Simulation summary

When La dopant on the interfacial Ni site of the NiSi(100)/Si(111) contact (0.65×10¹⁴ per cm²) is calculated with r2SCAN (remark: another sort of site lies lower; the contact is strongly strained; an idealized interface; this method failed its lab check), the segregation energy from bulk NiSi is -2.46 eV.
When As-doped NiSi(010)/Si(001) interface (As on Si site) (0.84×10¹⁴ per cm²) is calculated with r2SCAN (remark: a nearly equal site gives another shift; an idealized interface; this method failed its lab check), the segregation energy from bulk Si is -0.57 eV, the segregation energy from bulk NiSi is -0.85 eV and the ΔΦBn (doped − undoped) is -0.09 eV.
We ran r2SCAN on Ga in place of Ge or Si at the interface of Ge on Si(111) (1.95×10¹⁴ per cm²) and found that its segregation energy from bulk Si is -0.49 eV, its segregation energy from bulk Ge is 0.08 eV and its partitioning energy (bulk Ge minus bulk Si) is -0.56 eV.
When C-doped NiSi(101)/Si(111) interface (C on Si site) (1.95×10¹⁴ per cm²) is calculated with r2SCAN (remark: another sort of site lies lower; a lone dopant may differ; an idealized interface; this method failed its lab check), the segregation energy from bulk Si is -0.62 eV, the segregation energy from bulk NiSi is -2.36 eV, the dopant energy difference (NiSi interior minus Si interior) is 1.73 eV and the ΔΦBn (doped − undoped) is 0.20 eV.
When B in place of Si at the interface of TiSi(111) on Si(001) (0.56×10¹⁴ per cm²) is calculated with r2SCAN (remark: the reference site may not be converged; an idealized interface; this method failed its lab check), the segregation energy from bulk Si is -0.94 eV and the segregation energy from bulk TiSi is -0.64 eV.
We ran r2SCAN on C-doped PdGe(001)/Ge(111) interface (C on Ge site) (1.2×10¹⁴ per cm²) (remark: another sort of site lies lower; an idealized interface; this method failed its lab check) and found that its segregation energy from bulk Ge is -0.56 eV, its segregation energy from bulk PdGe is -2.03 eV and its dopant energy difference (PdGe interior minus Ge interior) is 1.46 eV.
When Hf dopant on the interfacial Ni site of the NiSi(101)/Si(111) contact (1.95×10¹⁴ per cm²) is calculated with HSE06 (remark: another sort of site lies lower; a lone dopant may differ; an idealized interface; the same calculation in r2SCAN failed its lab check), the segregation energy from bulk NiSi is -2.31 eV and the ΔΦBn (doped − undoped) is 0.11 eV.
We ran r2SCAN on C in place of Si at the interface of NiSi2(110) on Si(110) (1.59×10¹⁴ per cm²) (remark: another sort of site lies lower; an idealized interface; this method failed its lab check) and found that its segregation energy from bulk Si is -0.28 eV, its segregation energy from bulk NiSi2 is -2.79 eV, its dopant energy difference (NiSi2 interior minus Si interior) is 2.52 eV and its ΔΦBn (doped − undoped) is 0.04 eV.
We ran r2SCAN on N replacing Si at the interface between C49-TiSi2(131) and Si(111) (0.65×10¹⁴ per cm²) (remark: another sort of site lies lower; a nearly equal site gives another shift; the reference site may not be converged; an idealized interface; this method failed its lab check) and found that its segregation energy from bulk Si is -1.72 eV and its impurity segregation energy at the interface with respect to the C49-TiSi2 bulk is -1.49 eV.
When Sc in place of Ti at the interface of C49-TiSi2(021) on Si(110) (1.19×10¹⁴ per cm²) is calculated with HSE06 (remark: the contact is strongly strained; an idealized interface; the same calculation in r2SCAN failed its lab check), the impurity segregation energy at the interface with respect to the C49-TiSi2 bulk is -0.88 eV.
When Bi-doped NiSi(100)/Si(111) interface (Bi on Si site) (0.65×10¹⁴ per cm²) is calculated with r2SCAN (remark: the contact is strongly strained; the reference site may not be converged; an idealized interface; this method failed its lab check), the segregation energy from bulk Si is -0.74 eV and the segregation energy from bulk NiSi is -1.53 eV.
We ran HSE06 on boron-doped NiSi2/Si(111) interface of type B, with the dopant on Si sites (1.95×10¹⁴ per cm²) (remark: a lone dopant may differ; an idealized interface; the same calculation in r2SCAN failed its lab check) and found that its segregation energy from bulk Si is -0.32 eV, its segregation energy from bulk NiSi2 is -0.51 eV and its dopant energy difference (NiSi2 interior minus Si interior) is 0.20 eV.
When La dopant on the interfacial Ti site of the TiSi(111)/Si(001) contact (0.56×10¹⁴ per cm²) is calculated with r2SCAN (remark: an idealized interface; this method failed its lab check), the segregation energy from bulk TiSi is -2.91 eV and the ΔΦBn (doped − undoped) is -0.01 eV.
When N-site S at the interface of TiN(111) with GaN(10-10) (3.03×10¹⁴ per cm²) is calculated with r2SCAN (remark: the contact is strongly strained; the reference site may not be converged; a lone dopant may differ; an idealized interface; this method failed its lab check on Si and Ge), the segregation energy from bulk GaN is -2.42 eV, the segregation energy from bulk TiN is -2.04 eV and the dopant energy in bulk TiN relative to bulk GaN is -0.39 eV.
We ran r2SCAN on As-for-Si substitution at the abrupt interface of SiO2 with (001)-oriented Si (1.69×10¹⁴ per cm²) (remark: an idealized interface; this method failed its lab check) and found that its segregation energy from bulk Si is -0.04 eV.
When Ni-site Pd at the interface of NiSi0.5Ge0.5(010) with Si0.5Ge0.5(001) (0.81×10¹⁴ per cm²) is calculated with r2SCAN (remark: an idealized interface; this method failed its lab check), the segregation energy from bulk NiSi0.5Ge0.5 is -0.24 eV and the ΔΦBn (doped − undoped) is -0.01 eV.
We ran r2SCAN on In-doped MoSi2(001)/Si(110) interface (In on Si site) (1.59×10¹⁴ per cm²) (remark: the contact is strongly strained; the reference site may not be converged; an idealized interface; this method failed its lab check) and found that its segregation energy from bulk Si is -1.43 eV, its segregation energy from bulk MoSi2 is -2.08 eV and its dopant energy difference (MoSi2 interior minus Si interior) is 0.65 eV.
When Fe_i at the SiO2/Si(110) interface (graded interface model) (1.59×10¹⁴ per cm²) is calculated with HSE06 (remark: an idealized interface; this method failed its lab check), the segregation energy from bulk Si is 0.01 eV and the upward shift of the SiO2 band edges relative to silicon caused by the dopant is 0.01 eV.
When B incorporated on Ge or Si sites at the SiO2/Si0.75Ge0.25(001) heterojunction interface (1.66×10¹⁴ per cm²) is calculated with r2SCAN (remark: an idealized interface; this method failed its lab check), the segregation energy from bulk Si0.75Ge0.25 is -0.43 eV.
When As-doped TiSi(101)/Si(001) interface (As on Si site) (1.69×10¹⁴ per cm²) is calculated with r2SCAN (remark: a nearly equal site gives another shift; an idealized interface; this method failed its lab check), the segregation energy from bulk Si is -0.75 eV, the segregation energy from bulk TiSi is -0.36 eV, the dopant energy difference (TiSi interior minus Si interior) is -0.39 eV and the ΔΦBn (doped − undoped) is -0.32 eV.
When Sn incorporated on Al or Ga sites at the AlAs/GaAs(001) heterojunction interface (1.56×10¹⁴ per cm²) is calculated with r2SCAN, the segregation energy from bulk GaAs is -0.04 eV, the segregation energy from bulk AlAs is 0.02 eV and the dopant energy in bulk AlAs relative to bulk GaAs is -0.06 eV.
We ran HSE06 on scandium substitution for platinum at the PtSi(001)/Si(001) interface (0.84×10¹⁴ per cm²) (remark: another sort of site lies lower; an idealized interface; the same calculation in r2SCAN failed its lab check) and found that its segregation energy from bulk PtSi is -1.69 eV and its ΔΦBn (doped − undoped) is -0.03 eV.
We ran HSE06 on phosphorus replacing silicon at the interface of TiN(111) with 4H-SiC(0001) (3.05×10¹⁴ per cm²) (remark: the reference site may not be converged; a lone dopant may differ; an idealized interface; the same calculation in r2SCAN failed its lab check on Si and Ge) and found that its E_interface − E_bulk(4H-SiC) of the dopant is -1.13 eV.
When H as an interstitial at the interface of Sc3Si5(11-20) on Si(001) (1.12×10¹⁴ per cm²) is calculated with HSE06 (remark: an idealized interface; the same calculation in r2SCAN failed its lab check), the segregation energy from bulk Si is -1.85 eV, the segregation energy from bulk Sc3Si5 is -0.16 eV, the dopant energy difference (Sc3Si5 interior minus Si interior) is -1.69 eV and the ΔΦBn (doped − undoped) is 0.01 eV.